N dangling bond (backed by two Ga and one Al) with Se in place of the N near the interface of Al2O3 on Al0.25Ga0.75N(0001), 1.3 Å deep in Al0.25Ga0.75N, interface 2, N-face (000-1) Al0.25Ga0.75N/Al2O3 by r2SCAN (remark: one site in one model; not checked against measurements) -> passivation reaction energy (negative if exothermic) exchanging atoms with trigonal Se and N2 molecules (Fermi level at mid-gap of Al0.25Ga0.75N) -0.49 eV
N dangling bond (two Si back-bonds) with Se at the N site, near the polar-face Si3N4/GaN interface, amorphous Si3N4 on GaN(0001) (Ga face), interface no. 1, 5.4 Å from the interface into the Si3N4 by HSE06 (remark: one site in one model; not checked against measurements) -> passivation reaction energy (negative if exothermic) exchanging atoms with trigonal Se and N2 molecules (Fermi level at mid-gap of GaN) 0.39 eV